First-principles data

Sn5Si3 (space group Pm) was studied in HSE06, where its formation enthalpy equals 0.15 eV per atom.
Mg2La2Pd (space group I4/mmm) was studied in WC, where its DOS within ~0.2 eV of EF equals 0.929 states/eV per atom.
Within r2SCAN+D3(BJ)-ATM, BaGeTeO6 (space group P-6c2) is found to have an orientationally averaged effective hole mass (harmonic average) of 1.681 m₀.
ZnInAlTe4 (space group I-4) was studied in SCAN, where its orientationally averaged effective hole mass (harmonic average) equals 0.272 m₀.
4H-SiC (space group P63mc) (+4.5% shear strain between [0001] and [1-100]) was studied in PBEsol, where its lowest q = 0 optical phonon frequency ν_opt (minus sign if imaginary) equals 186.5 cm⁻¹.
CuRhS2 (space group P-3m1) was studied in HSE06, where its highest Γ-point phonon frequency of the simulation cell equals 348.0 cm⁻¹.
Within r²SCAN, TlSrBr3 (space group R3c) is found to have a cell volume per atom of 39.2 Å³/atom.
Nb3Mo3AgAl (space group Pmm2) was studied in PBEsol, where its K0 equals 204 GPa.
Within r2SCAN+D3(BJ), Hf2Sn2Te3S5 (space group P1) is found to have a formation energy referenced to the C2/m phases of HfSnS4 and HfSnTe4 of 8.041 meV atom⁻¹.
RbNaZrF6 (space group P312) was studied in HSE06, where its computed Eg^dir equals 9.317 eV.
Au2PdZn (space group P4/mmm) was studied in PBEsol (remark: without LO-TO splitting), where its maximum zone-center phonon frequency (no LO-TO splitting) equals 189 cm⁻¹.
Within HSE06, ZnAlBiTe (space group Cm) is found to have a cell volume per atom of 30.6 Å³/atom.
Within TPSS, Fr2MoOI5 (space group I4mm) (remark: not the ground state) is found to have a largest local spin magnetic moment μ_spin of 0.825 Bohr magnetons.
Within PBEsol, Pb4CdSTe4 (space group R-3m) (+0.8% biaxial strain in the (0001) plane) is found to have a computed Eg^dir of 0.539 eV.
ZrVPb (space group I4/mmm) was studied in PET-MAD-S 1.6 (machine-learned potential), where its isotropic shear modulus μ (Hill approximation) equals 40.96 GPa, its VRH Young's modulus equals 108.8 GPa, its C11 equals 129.1 GPa, its C12 equals 97.52 GPa, its C13 equals 77.14 GPa and its C33 equals 191.9 GPa.
WMoO4 (space group Cmmm) ([001] axis strained by -2.25%, remaining dimensions unchanged) was studied in r2SCAN-L (remark: doubtful), where its E(ε) − E(0) equals 9.039 meV atom⁻¹.